Calculated properties

1. Th3Zr2Pt5Sn5 (space group P3m1): HSE06 theoretical least direct gap 0.49 eV
2. TlAgTe (space group Pnma): HSE06 theoretical least direct gap 1.24 eV
3. Mg2P (space group P-3m1): r²SCAN theoretical least direct gap 0.79 eV
4. gamma-silver sulfoiodide: HSE06 theoretical least direct gap 1.97 eV [experimental value: Ag3SI (α, Im-3m): optical gap = 1.47 eV (298 K, quenched, photoacoustic spectroscopy)]
5. Na2MnTeO6 (space group R3): r²SCAN theoretical least direct gap 2.82 eV
6. Li2TiSnO5 (space group P4/nmm): HSE06 theoretical least direct gap 5.07 eV, density 4.04 g/cm³, energy above competing phases 127 meV/atom
7. ScSbSe3 (space group Pnma): HSE06 theoretical least direct gap 1.72 eV
8. LuZnScTe4 (space group Imma): HSE06 theoretical least direct gap 0.23 eV
9. KAsF4 (space group C2): HSE06 theoretical least direct gap 6.48 eV
10. barium metatantalate (space group P-31m): PBE0 theoretical least direct gap 6.90 eV, density 7.01 g/cm³ [experimental value: BaTa2O6 (hexagonal, P6/mmm): density = 7.65 g/cm³ (experimental density); BaTa2O6 (tetragonal, P4/mbm): band gap = 3.8 eV]
11. spinel Y2CdTe4: r2SCAN+rVV10 theoretical least direct gap 0.35 eV
12. Cs2AgInI6 (space group Fm-3m): HSE06 theoretical least direct gap 0.17 eV
13. CaNiSi2O6 (space group C2/c): r²SCAN theoretical least direct gap 3.42 eV
14. Rb2Pt3Te4 (space group Fddd): HSE06 theoretical least direct gap 1.67 eV
15. KScTe2 (space group P63/mmc): HSE06 theoretical least direct gap 2.27 eV
16. sodium yttrium chloride (space group Fm-3m): HSE06 theoretical least direct gap 5.20 eV